| formula | space group | case | observed | theory | remark | result |
|---|---|---|---|---|---|---|
| NbTaCN | #156 | - | - | PBE | - | near-Fermi-level density of states (DOS, window half-width ≈ 0.2 eV) 0.521 states/eV per atom; mean Fermi speed 3.655 10⁵ m/s |
| BiFeO3 (bismuth ferrite) | #161 | - | ordered moment = 3.8 μB (for Fe, approximate) | LDA (VWN) | not the ground state | near-Fermi-level density of states (DOS, window half-width ≈ 0.2 eV) 0.671 states/eV per atom; spin polarisation of the electronic states near the Fermi level -61.93 %; maximum site-projected spin moment 2.466 Bohr magnetons |
| Ti2NiAl5 | P2 | - | - | r2SCAN | - | near-Fermi-level density of states (DOS, window half-width ≈ 0.2 eV) 0.577 states/eV per atom |
| Al5CuNi3Ru | #99 | - | - | LDA | - | near-Fermi-level density of states (DOS, window half-width ≈ 0.2 eV) 0.327 states/eV per atom |
| MnP-type nickel monosilicide | #62 | -0.5% isotropic strain within the (100) plane | - | PBEsol | - | near-Fermi-level density of states (DOS, window half-width ≈ 0.2 eV) 0.287 states/eV per atom |
| CoTiSi | #189 | -1.5% [0001] uniaxial strain | - | LDA | - | near-Fermi-level density of states (DOS, window half-width ≈ 0.2 eV) 0.811 states/eV per atom |
| ZrSeTe | P63mc | on the lattice of MoSeTe | - | optB88-vdW | - | near-Fermi-level density of states (DOS, window half-width ≈ 0.2 eV) 0.912 states/eV per atom |
| Sn2NTe | #25 | - | - | PBEsol | - | near-Fermi-level density of states (DOS, window half-width ≈ 0.2 eV) 0.387 states/eV per atom |
| Hf5CP4 | #166 | - | - | PBEsol | - | near-Fermi-level density of states (DOS, window half-width ≈ 0.2 eV) 0.346 states/eV per atom |
| Co2Ta | #227 | cell parameters taken from TaV2 | - | r2SCAN | - | near-Fermi-level density of states (DOS, window half-width ≈ 0.2 eV) 1.306 states/eV per atom; spin polarisation of the electronic states near the Fermi level -20.44 %; maximum site-projected spin moment 1.852 Bohr magnetons |
| ZrRuSi | P-62m | - | - | PBE | - | near-Fermi-level density of states (DOS, window half-width ≈ 0.2 eV) 0.439 states/eV per atom |
| Mo2TaB6 | #191 | - | - | PBE | - | near-Fermi-level density of states (DOS, window half-width ≈ 0.2 eV) 0.478 states/eV per atom |
| Sb2SeTe2 | R-3m | on the lattice of Ga2SeTe2 | - | PBE+D3(BJ) | doubtful | near-Fermi-level density of states (DOS, window half-width ≈ 0.2 eV) 0.053 states/eV per atom |
| ordered RuGe0.5Si0.5 | #123 | - | - | r2SCAN | - | near-Fermi-level density of states (DOS, window half-width ≈ 0.2 eV) 0.139 states/eV per atom |
| PtMg2Li | #225 | - | - | LDA | - | near-Fermi-level density of states (DOS, window half-width ≈ 0.2 eV) 0.350 states/eV per atom; mean Fermi speed 8.411 10⁵ m/s |
| GePb3C3Sn | #160 | - | - | PBE | - | near-Fermi-level density of states (DOS, window half-width ≈ 0.2 eV) 0.382 states/eV per atom |